Calculated properties

When the etch step (*O)SiF3 + H(g) → *OH + SiF3(g) (H• breaking the last Si-O back bond, from the O side; once the site has reacted with 2 HF) on amorphous SiO$_2$ with a surface OH concentration of 4.1 × 10¹⁴ cm⁻² (r(Si–F) 1.56, 1.57 and 1.57 Å, r(Si–O) 1.60 Å in the initial state, scission of the 1.60 Å bond, 1.45 nm² cell) is calculated with r²SCAN+rVV10 (remark: one patch of a glass that a learned potential made; one site of one small amorphous model; the surface is metastable, as it has a lower form), the vacuum-aligned HOMO level of the starting slab is -8.19 eV, the E$_{LUMO}$ − E$_{vac}$ of the slab before reaction is -1.76 eV, the slab HOMO energy vs. vacuum after reaction, with any gas-phase product removed is -7.99 eV and the E$_{LUMO}$ − E$_{vac}$ of the slab (after the step, any gaseous product desorbed) is -1.54 eV.